DFT results

## Te-doped Ag Σ5 (210)[001] symmetric tilt grain boundary (fcc), solute on the Ag site 0.7 Å away from the interface plane, boundary area of 0.75 nm² per solute atom
r2SCAN results
remark: this method missed its lab check; may depend strongly on the coverage
segregation energy from a substitutional site in bulk Ag (negative if bound): -0.62 eV